{"formula": "gas-phase reaction between TiF4 and SiHCl yielding the insertion product Ti(SiHClF)F3", "xc": "ωB97X-D3(BJ)", "q_Hirshfeld(Ti) in the product [e]": 0.66, "q_Hirshfeld(Si) in the product [e]": 0.32}